First-principles data

crystal  symmetry  functional  silver site moment [μB]  plutonium site moment [μB]
monoclinic NaAgPuS3 (sodium silver plutonium sulfide)  P2_1/m  r²SCAN  -0.04  4.06